When B2 MgY (Pm-3m) is calculated with PBEsol, the electrons' mean free path at 300 K is 2.666 nm. When 3R-CaSi2 (R-3m) (+2.4% uniaxial strain along [11-20], other dimensions held) is calculated with PBEsol, the electrons' mean free path at 300 K is 13.37 nm. When rock-salt NbC is calculated with PBEsol, the electrons' mean free path at 300 K is 4.095 nm. We ran PBEsol on rock-salt YS (Fm-3m) and found that its electrons' mean free path at 300 K is 5.133 nm. When L12 ZrAl3 is calculated with PBEsol, the electrons' mean free path at 300 K is 10.67 nm. When rock-salt LaS is calculated with PBEsol, the electrons' mean free path at 300 K is 8.058 nm. We ran PBEsol on YCu (Pm-3m) and found that its electrons' mean free path at 300 K is 6.718 nm. When V (Im-3m) (at 16 GPa) is calculated with PBEsol, the electrons' mean free path at 300 K is 1.920 nm. We ran PBEsol on rock-salt SnAs (Fm-3m) and found that its electrons' mean free path at 300 K is 12.56 nm. We ran PBEsol on Mo (Im-3m) and found that its electrons' mean free path at 300 K is 12.68 nm. We ran PBEsol on epsilon-TiH2 (I4/mmm) (at 7.5 GPa) and found that its electrons' mean free path at 300 K is 9.341 nm. When kotulskite (PdTe) (P63/mmc) is calculated with r2SCAN (remark: doubtful), the electrons' mean free path at 300 K is 4.802 nm. We ran PBEsol on fcc Ca (Fm-3m) and found that its electrons' mean free path at 300 K is 16.06 nm. When LiIn (Pm-3m) is calculated with PBEsol, the electrons' mean free path at 300 K is 9.282 nm. We ran r2SCAN on Pt (Fm-3m) and found that its electrons' mean free path at 300 K is 5.087 nm.